DFT results

We ran r²SCAN on orthorhombic Mg₈ZrHg₇ (space group Pmm2) and found that its magnetic moment per atom is 0.00 μ_B/atom.
When orthorhombic Li₂HgCl₄ (space group Imma) is calculated with r2SCAN+rVV10, the magnetic moment per atom is 0.00 μ_B/atom.
We ran r²SCAN on ScTiCN (space group P4/mmm) and found that its magnetic moment per atom is 0.00 μ_B/atom.
When hexagonal BaGd₃YSi₃O₁₃ (space group P6₃) is calculated with r²SCAN (remark: the magnetic order is undecided), the magnetic moment per atom is 0.00 μ_B/atom.
When triclinic U₃Hf₆P₁₀ (space group P1) is calculated with r²SCAN, the magnetic moment per atom is 0.00 μ_B/atom.
We ran r²SCAN on cubic LiV₃O₄ (space group Pm-3m) and found that its magnetic moment per atom is 0.00 μ_B/atom.
We ran r²SCAN on hexagonal Ti₃₇S₄₀ (space group P-6m2) (remark: the magnetic order is undecided) and found that its magnetic moment per atom is 0.02 μ_B/atom.
When trigonal NiCu₂In₅Sn (space group P3m1) is calculated with r²SCAN, the magnetic moment per atom is 0.00 μ_B/atom.
We ran r²SCAN on Sm3Pd3Ga8 (space group Immm) (remark: 4f moments left out) and found that its magnetic moment per atom is 0.00 μ_B/atom.
When orthorhombic CsLuHf₂O₆ (space group Pmm2) is calculated with r²SCAN, the magnetic moment per atom is 0.00 μ_B/atom.
We ran r2SCAN+rVV10 on tetragonal In₂Se₂S (space group I4₁/amd) and found that its magnetic moment per atom is 0.00 μ_B/atom.
When RbCaAu2As2 (space group P-6m2) is calculated with r²SCAN, the magnetic moment per atom is 0.00 μ_B/atom.
When In2AlN3 (space group Cmc21) is calculated with r2SCAN+rVV10, the magnetic moment per atom is 0.00 μ_B/atom.
When tetragonal CsIr₂Ge₂ (space group I4/mmm) is calculated with r²SCAN, the magnetic moment per atom is 0.00 μ_B/atom.
When Fe20Ga3B6 (space group Fm-3m) is calculated with r²SCAN, the magnetic moment per atom is 1.70 μ_B/atom.
We ran r2SCAN+rVV10 on trigonal In₂Se₃ (space group P31m) and found that its magnetic moment per atom is 0.00 μ_B/atom.
When pyroxene CaNiGe₂O₆ is calculated with r2SCAN+U, the magnetic moment per atom is 0.00 μ_B/atom.
We ran r2SCAN+rVV10 on cubic Nb₃Ir₄Al₂Sb₃ (space group P-43m) and found that its magnetic moment per atom is 0.00 μ_B/atom.
When tetragonal Ba₂LuHfHO₅ (space group P4/mmm) is calculated with r²SCAN, the magnetic moment per atom is 0.00 μ_B/atom.
When tetragonal BaZrN₂ (space group P4/nmm) is calculated with r²SCAN, the magnetic moment per atom is 0.00 μ_B/atom.
We ran r²SCAN on tetragonal MoSiSb (space group P4/nmm) and found that its magnetic moment per atom is 0.00 μ_B/atom.
We ran vdW-DF-cx on NaBa2TcO6 (space group Fm-3m) and found that its magnetic moment per atom is 0.00 μ_B/atom.
We ran r2SCAN+rVV10 on tetragonal N₂O₃ (space group P-42₁m) and found that its magnetic moment per atom is 0.00 μ_B/atom.
When Ag2S3 (space group Fdd2) is calculated with r2SCAN+rVV10, the magnetic moment per atom is 0.00 μ_B/atom.
We ran r2SCAN+rVV10 on monoclinic BaBiO3 (space group C2/m) and found that its magnetic moment per atom is 0.00 μ_B/atom.
When rhombohedral Zn₃WO₆ (space group R3) is calculated with r2SCAN+rVV10, the magnetic moment per atom is 0.00 μ_B/atom.
When Cu2ThO4 (space group I41/a) is calculated with r2SCAN+U, the magnetic moment per atom is 0.00 μ_B/atom.
We ran r²SCAN on Pb4PtIr3O13 (space group R3m) and found that its magnetic moment per atom is 0.00 μ_B/atom.
When KTaN2 (space group P4/nmm) is calculated with r2SCAN+rVV10, the magnetic moment per atom is 0.00 μ_B/atom.
We ran HSEsol on monoclinic PbCu₁₂Cd₆Ge₅Te₂₄ (space group C2) and found that its magnetic moment per atom is 0.00 μ_B/atom.
When Cd3ZnO4 (space group Pmn21) is calculated with r2SCAN+rVV10, the magnetic moment per atom is 0.00 μ_B/atom.
We ran r2SCAN+rVV10 on tetragonal RbIn₉As₈Te₂ (space group P-4m2) and found that its magnetic moment per atom is 0.00 μ_B/atom.